Computed values

cleavage by aqueous HF of the Ti–N bond in a TiF3-NHTi(OH)3 cluster modeling the oxidized surface of titanium nitride, with 3 extra explicit water molecules and 1 M etchant, route where the new group first attaches to the metal by ωB97M-V/C-PCM//B3LYP-D4 (remark: this method missed its lab check; includes the metal's uptake of water; the metal may hold too few waters; forms with a further bridge, which can be much lower, were left out) -> ΔGRC relative to isolated reactants (T = 25 °C) -78.3 kJ/mol, G(TS1) − G(separated reactants) for Ti–F bond formation with H transfer at 25 °C -62.4 kJ/mol, intermediate free energy referenced to the free reactants (bond not yet broken, entering group other than water bonded to the metal, 25 °C) -120.5 kJ/mol, free energy of the second transition state (Ti–N bond breaking) relative to the isolated reactants at 25 °C -88.7 kJ/mol, ΔGPC relative to isolated reactants (T = 25 °C) -169.9 kJ/mol
the aqueous cleavage of the Si-O bond of Si(CH3)2(OH)-OSiH3 (a cluster model of a low-k organosilicate) by H2F3⁻, 3 further explicit waters, etchant at 1 mol/L, associative path by LC-ωPBE-D3(BJ)/SMD//B3LYP-D4 (remark: this method missed its lab check) -> ΔGRC relative to isolated reactants (T = 25 °C) 24.1 kJ/mol, first transition-state free energy referenced to the reactants at infinite separation (silicon–fluorine bond formation, 25 °C) 79.6 kJ/mol, ΔG(INT) vs. separated reactants (adduct, 25 °C) 70.5 kJ/mol, Gibbs free energy of TS2 (Si–O bond cleavage with H transfer) relative to the separated reactants at 25 °C 68.6 kJ/mol, ΔGPC relative to isolated reactants (T = 25 °C) 22.3 kJ/mol
water-induced Si–Si bond scission in the Si(SiH3)F2-SiH3 cluster model of silicon in aqueous solution, associative pathway in pure water, 2 extra explicit H2O by LC-ωPBE-D3(BJ)/SMD//B3LYP-D4 (remark: this method missed its lab check) -> ΔGRC relative to isolated reactants (T = 25 °C) 23.9 kJ/mol, G(TS1) − G(separated reactants) for Si–O bond formation with H transfer at 25 °C 65.0 kJ/mol, ΔG(INT) vs. separated reactants (adduct, 25 °C) 34.8 kJ/mol, G_rel of TS2 (Si–Si scission + 2 H transfers, 25 °C, zero at isolated reactants) 109.5 kJ/mol, ΔGPC relative to isolated reactants (T = 25 °C) -93.4 kJ/mol
aqueous-phase Si–H scission by NH2O⁻ in the Si(SiH3)2(OH)-H cluster model of Si, associative attack at 1 molar etchant, with 3 more water molecules included explicitly by LC-ωPBE-D3(BJ)/SMD//B3LYP-D4 (remark: this method missed its lab check) -> ΔGRC relative to isolated reactants (T = 25 °C) -15.4 kJ/mol, G(TS1) − G(separated reactants) for Si–O bond formation with H transfer at 25 °C 14.7 kJ/mol, ΔG(INT) vs. separated reactants (adduct, 25 °C) -8.0 kJ/mol, G_rel of TS2 (Si-H scission, 2 H transfers, T = 25 °C, isolated reactants as zero) 40.8 kJ/mol, ΔGPC relative to isolated reactants (T = 25 °C) -80.7 kJ/mol